Simulation summary

Nb6BiSb in Pm-3
functional: LDA (VWN)
remark: doubtful: it includes the strain energy of another functional's geometry
energy of mixing from Nb3Sb and Nb3Bi in the Pm-3n structure: 3.122 meV/atom

hexagonal intermetallic RhAl<sub>3</sub> in P-6m2, (11-20) face, 5.8-Å-thick slab
functional: PBEsol
mean distance to the nearest neighbour: 2.508 Å
distance between the film's outermost nuclei: 4.278 Å
shortest distance between two atoms: 2.423 Å

marcasite-type NiSb<sub>2</sub>, neutral nickel vacancy, 24-atom supercell, Ni-rich conditions
functional: PBE
defect formation energy: 1.51 eV

trigonal ZrSiC<sub>2</sub> in P3m1, (11-20) face, 8.3-Å-thick slab
functional: LDA
work function: 4.25 eV

tetragonal intermetallic LiAg<sub>3</sub> in I4/mmm, (100) face, 3.9-Å-thick slab
functional: PBE+D4
work function: 4.04 eV

trigonal Nb<sub>8</sub>CN<sub>7</sub> in P-3m1
functional: SevenNet-0 (machine-learned potential)
shear modulus (Hill average): 97.43 GPa
Young's modulus (Hill average): 264.3 GPa
highest zone-centre vibration of the computed cell: 659.8 cm⁻¹
energy of mixing from NbN and NbC in the P63/mmc structure: -14.87 meV/atom
Poisson's ratio (Hill average): 0.356
longitudinal speed of sound in a polycrystal: 7.366 km/s

monoclinic ScTaO<sub>4</sub> (scandium tantalum oxide) in C2/m
functional: MACE-MPA-0 (machine-learned potential)
remark: without LO-TO splitting
top optical phonon: 827 cm-1

rhombohedral PbCdSeTe in R3m, (11-20) face, 8.5-Å-thick slab
functional: HSE06
theoretical band gap: 1.67 eV